| crystal | case | theory | remark | result |
|---|---|---|---|---|
| Mg ad-cluster of 3 atoms on Cu(100) | energetically preferred 3D or upright adsorption geometry | r2SCAN+rVV10 | the program warned about an electronic state | minimum Mg-Mg interatomic distance in the cluster 2.99 Å; closest contact with a surface Cu atom 2.63 Å; Σq_Bader over the cluster atoms 1.16 e; net Hirshfeld spin moment of the cluster 0.3 μ_B; cluster/support interaction energy with the isolated cluster kept at its adsorbed geometry (positive for attraction) 2.70 eV |
| a 6-atom Mg cluster on bare C54-TiSi2(001) | lowest flat-lying form | r2SCAN+rVV10 | the thin slab distorts; the surface is metastable, as it has a lower form | minimum Mg-Mg interatomic distance in the cluster 2.89 Å; closest contact with a surface Si atom 2.59 Å; net Hirshfeld spin moment of the cluster 0.0 μ_B; cluster/support interaction energy with the isolated cluster kept at its adsorbed geometry (positive for attraction) 8.54 eV |
| a 6-atom Mg cluster on bare TiN(100) | lowest flat-lying form | r2SCAN+rVV10 | - | minimum Mg-Mg interatomic distance in the cluster 2.95 Å; closest contact with a surface N atom 2.14 Å; net Hirshfeld spin moment of the cluster 0.4 μ_B; cluster/support interaction energy with the isolated cluster kept at its adsorbed geometry (positive for attraction) 7.65 eV |
| 2-atom magnesium cluster supported on monolayer HfS₂ in the 1T phase | energetically preferred 3D or upright adsorption geometry | r2SCAN+rVV10 | - | minimum Mg-Mg interatomic distance in the cluster 2.98 Å; closest contact with a surface S atom 2.43 Å; Σq_Bader over the cluster atoms 1.57 e; net Hirshfeld spin moment of the cluster 0.2 μ_B; cluster/support interaction energy with the isolated cluster kept at its adsorbed geometry (positive for attraction) 2.24 eV |